Calculated properties

Bi1 Na1 Nb2 O6 (Fm-3m, no. 225); DFT (PBEsol); ΔHf -2.2 eV/atom
ZrTi2W3N6 (P3m1); r2SCAN meta-GGA; ΔHf -1.0 eV/atom
Ge2 Pd1 Ru1 (P21, no. 4); DFT (PBE); ΔHf -0.3 eV/atom
Na3YV2O8 (P-3m1); PBE+U; ΔHf -2.6 eV/atom
ordered Hf0.25Ti0.75N (R-3m, no. 166); DFT (PBEsol); ΔHf -1.9 eV/atom
Al3 Ni1 Pt1 (P3m1, no. 156); DFT (PBE); ΔHf -0.8 eV/atom
C49 HfSi2 (Cmcm, no. 63); DFT (PBEsol); ΔHf -0.7 eV/atom
Nb1 P1 Sr2 Te6 (P-3m1, no. 164); MACE-MPA-0 (machine-learned potential); ΔHf -0.6 eV/atom
InGa2AlSb4 (Pmm2); PET-OMAD-S (machine-learned potential); ΔHf -0.1 eV/atom
Li3La (P4/mmm); DFT (PBEsol); ΔHf 0.3 eV/atom
Li1 O1 Sb1 Te1 (R3m, no. 160); DFT (PBEsol); ΔHf -0.8 eV/atom
Cr1 F7 K1 Rb2 (P4/mbm, no. 127); PBE+U; ΔHf -3.0 eV/atom
VW2MoSe8 (P-6m2); PBE+D3(BJ); ΔHf -0.6 eV/atom
Bi3Te2Se (P3m1); DFT-LDA (remark: doubtful: it includes the strain energy of another functional's geometry); ΔHf -0.2 eV/atom
Al1 Mn2 Sb1 (P21, no. 4); DFT (PBE); ΔHf 0.0 eV/atom
S4 W1 Zr1 (P2/m, no. 10); optB88-vdW; ΔHf -1.2 eV/atom
Ti2Ni2GeSi3 (Pm); r2SCAN meta-GGA (remark: doubtful: it includes the strain energy of another functional's geometry); ΔHf -0.4 eV/atom
Cd3 S1 Te5 Zn3 (Pmmm, no. 47); MACE-MPA-0 (machine-learned potential); ΔHf -0.3 eV/atom
Sn2CdZnO4 (P4/mmm); DFT (PBE); ΔHf -0.9 eV/atom
WMo (Imma), started as Imma; r2SCAN+SOC (remark: doubtful: it includes the strain energy of another functional's geometry); ΔHf 0.0 eV/atom
LuNbO4 (I41/amd); DFT (PBEsol); ΔHf -3.1 eV/atom
Mn1 Mo1 N1 (P2/c, no. 13); PET-OMat-S (machine-learned potential); ΔHf -0.2 eV/atom
Pt5PdGe2Si (Amm2); MACE-MPA-0 (machine-learned potential); ΔHf -0.5 eV/atom
Cr1 Si2 (Fm-3m, no. 225); DFT (PBE); ΔHf 0.2 eV/atom; vs measured: Cr1 Si2 (P6222): formation enthalpy = -23.1 kcal/mol (298 K)
TaNbRu6 (P4/mmm); PET-MAD-S 1.6 (machine-learned potential); ΔHf -0.2 eV/atom
HfTaC2 (Cm); PET-OMAD-S (machine-learned potential); ΔHf -0.9 eV/atom
Bi1 Se2 (C2/m, no. 12); DFT (PBE) (remark: doubtful: it includes the strain energy of another functional's geometry); ΔHf -0.3 eV/atom
As1 Ge2 Sn1 (Pmm2, no. 25); DFT (PBE) (remark: doubtful: it includes the strain energy of another functional's geometry); ΔHf 0.2 eV/atom
Ir6TaGeSi (P-6); PW91; ΔHf -0.2 eV/atom
F1 Ga1 Hf1 N2 (P-6m2, no. 187); r2SCAN+rVV10; ΔHf -1.4 eV/atom
P1 Tl1 (Pm-3m, no. 221); DFT (PBEsol); ΔHf 0.5 eV/atom
Ge3 Si1 Sn2 (P3m1, no. 156); DFT (PBE); ΔHf 0.1 eV/atom